DFT results

formula; space group; case; expt.; functional; remark; result
wurtzite-structure Al0.67Sc0.33N containing 2.08 at.% magnesium and 2.08 at.% silicon relative to total cations; -; relaxed lattice parameters and positions (zero stress), one Al30Sc16SiMgN48 SQS, no configurational averaging; -; GGA-PBEsol; not checked against measurements; "lattice constant a 3.268 Å; lattice constant c 4.983 Å"
zb-AlN with 12.5% of the cations replaced by Ca and 4.17% of the N sites left vacant for charge compensation; -; relaxed lattice parameters and positions (zero stress), one Al42Ca6N46 SQS, no configurational averaging; -; r2SCAN meta-GGA; not checked against measurements; lattice constant a 4.473 Å
zinc-blende-type GaN alloyed with Ca and Ge at cation fractions of 4.17% and 4.17%, respectively; -; relaxed lattice parameters and positions (zero stress), one Ga44Ca2Ge2N48 SQS, no configurational averaging; -; r2SCAN meta-GGA; not checked against measurements; lattice constant a 4.527 Å
wurtzite-structure GaN containing 4.17 at.% beryllium and 4.17 at.% germanium relative to total cations; -; relaxed lattice parameters and positions (zero stress), one Ga44Be2Ge2N48 SQS, no configurational averaging; -; r2SCAN meta-GGA; not checked against measurements; "lattice constant a 3.168 Å; lattice constant c 5.159 Å"
Ni3Si; Pm-3m; L1₂ structure; a = 3.507 Å (Cu3Au type); GGA-PBEsol; -; lattice constant a 3.463 Å
(Mg, Ti)-codoped Al0.75Sc0.25N in the rocksalt structure (8.33% and 8.33% of cation sites, respectively); -; relaxed lattice parameters and positions (zero stress), one Al28Sc12Ti4Mg4N48 SQS, no configurational averaging; -; GGA-PBEsol; not checked against measurements; lattice constant a 4.206 Å
zinc blende Al0.67Sc0.33N with Ca on 8.33% of the cation sites and Hf on 8.33% of the cation sites; -; stress-free, one quasi-random Al24Sc16Hf4Ca4N48 cell; -; DFT-LDA; not checked against measurements; lattice constant a 4.606 Å
perovskite SrZrO3 with 1 Al for Zr and 1 Ta for Zr in 8 formula units; -; lowest arrangement found, stress-free, space group P-1, pseudocubic axes a ≤ b ≤ c; -; DFT-LDA; not checked against measurements; "lattice constant a 4.004 Å; lattice constant b 4.005 Å; lattice constant c 4.011 Å; volume per formula unit 64.33 Å³; mean bond angle at the anions that join octahedra 159.6 degrees; largest deviation of a cell angle from 90° 0.1 degrees"
HfO2:(Sc,V) in the polar Pca2₁ phase, on 3.12% and 3.12% of cation sites respectively; -; relaxed lattice parameters and positions (zero stress), one Hf30ScVO64 SQS, no configurational averaging; -; HSE06 hybrid DFT; not checked against measurements; "lattice constant a 5.265 Å; lattice constant b 5.024 Å; lattice constant c 5.058 Å"
layered hexagonal (held flat) AlN with Zr on 6.25% of the cation sites and compensating vacancies on 2.08% of the cation sites; -; clamped to the wurtzite phase's (0001) plane at -1% biaxial strain, one quasi-random Al44Zr3N48 cell; -; GGA-PBEsol; not checked against measurements; "lattice constant a 3.126 Å; lattice constant c 4.492 Å"
GaN in the flat-layer P6_3/mmc-type hexagonal structure (planarity imposed), with Mg on 16.7% and Ge on 16.7% of cation sites; -; relaxed lattice parameters and positions (zero stress), one Ga32Mg8Ge8N48 SQS, no configurational averaging; -; GGA-PBEsol; not checked against measurements; "lattice constant a 3.353 Å; lattice constant c 4.581 Å"
(Li, P)-codoped GaN in the rocksalt structure (12.5% and 12.5% of cation sites, respectively); -; relaxed lattice parameters and positions (zero stress), one Ga36Li6P6N48 SQS, no configurational averaging; -; DFT-LDA; not checked against measurements; lattice constant a 4.159 Å
rock salt Zn0.67Mg0.33O with Na on 8.33% of the cation sites and compensating vacancies on 4.17% of the O sites; -; stress-free, one quasi-random Zn28Mg16Na4O46 cell; -; r2SCAN meta-GGA; not checked against measurements; lattice constant a 4.272 Å